Simulation summary

crystal  system  method  remark  result
β-Ga₂O₃  Ca-for-Ga substitution (CaGa), in its lowest form at each charge  DD-r²SCAN  the supercell may bias an open shell's anisotropy; not checked against measurements  P_min (q = 0), lowest principal value of the elastic dipole tensor P_ij (P > 0 for expansion) 13.2 eV; intermediate eigenvalue of the elastic dipole tensor in charge state 0 (positive for lattice expansion) 16.9 eV; largest principal value of the elastic dipole tensor in charge state 0 (positive for lattice expansion) 19.3 eV
interstitial O₂ molecule in 2:3:1 amorphous In-Ga-Zn oxide (ratio In:Ga:Zn)  mean over sites beside voids  HSE06 (relaxed in HSE06)  a learned potential made the glass; not checked against measurements, and a related check on crystals missed  effective U of the defect -0.13 eV